Computed values

We ran PBEsol on substitutional Pd on the Ru site (Pd_Ru) in vanadium ruthenium cobalt silicide VRuCoSi3 [R3m] (site fraction 1/4) and found that its substitution energy is 0.0 eV.
We ran r2SCAN+rVV10 on substitutional Cu on the Ni site (Cu_Ni) in hexagonal Ni3N (site fraction 1/18) (remark: doubtful: it includes the strain energy of another functional's geometry) and found that its substitution energy is 0.4 eV.
When P substituting for Se in SrLaAsSe [R3m] (1 in 7) is calculated with optB88-vdW (remark: doubtful: it includes the strain energy of another functional's geometry), the substitution energy is 2.3 eV.
We ran SevenNet-l3i5 (machine-learned potential) on Cu substituting for Mg in Mg2AuIn [P4/mmm] (1 in 16) and found that its substitution energy is 0.7 eV.
When substitutional Pb on the Ag site (Pb_Ag) in silver iron sulfide AgFeS2 [I-42d] (site fraction 1/16) is calculated with vdW-DF-cx (remark: doubtful: it includes the strain energy of another functional's geometry), the substitution energy is -0.5 eV.
We ran PBEsol on substitutional Y on the W site (Y_W) in intermetallic WAl5 [P6322] (site fraction 1/8) (remark: doubtful) and found that its substitution energy is 1.1 eV.
We ran HSE06 on Lu substituting for Y in YZnGa2 [P4/mmm] (1 in 8) and found that its substitution energy is 0.2 eV.
When substitutional Ge on the In site (Ge_In) (site 2 of 4) in In7P5As2 [I-4m2] (site fraction 1/14) is calculated with HSE06 (remark: doubtful: it includes the strain energy of another functional's geometry), the substitution energy is 1.5 eV.
When substitutional Al on the Cd site (Al_Cd) in cadmium chromium sulfide CdCr2S4 [I41/amd] (site fraction 1/4) is calculated with PET-OMat-S (machine-learned potential), the substitution energy is -0.8 eV.
We ran HSE06 on substitutional Fe on the Ni site (Fe_Ni) in titanium nickel silicide Ti3Ni2Si4 [C2/m] (site fraction 1/8) and found that its substitution energy is 1.7 eV.
We ran HSE06 on Br substituting for Te (site 1 of 2) in Zn4S2SeTe [P3m1] (1 in 8) (remark: doubtful: it includes the strain energy of another functional's geometry) and found that its substitution energy is 0.9 eV.
We ran MACE-MPA-0 (machine-learned potential) on substitutional Mn on the Fe site (Mn_Fe) (next to 8 Fe) in intermetallic Fe5Al [C2/m] (site fraction 1/20) and found that its substitution energy is 0.3 eV.
We ran PBEsol on As substituting for Ni in PdNiGe [P4/nmm] (1 in 8) and found that its substitution energy is 3.1 eV.
When Cu substituting for Ni in NbNi2Si2 [I4/mmm] (1 in 10) is calculated with TM (remark: doubtful: it includes the strain energy of another functional's geometry), the substitution energy is 0.8 eV.
When substitutional Hf on the U site (Hf_U) (18-fold site) in uranium nickel phosphide U2Ni12P7 [P-6] (site fraction 1/4) is calculated with SevenNet-0 (machine-learned potential), the substitution energy is -0.7 eV.
We ran PBEsol on B substituting for C in Ti3PtC2 [P63/mmc] (1 in 16) and found that its substitution energy is 1.3 eV.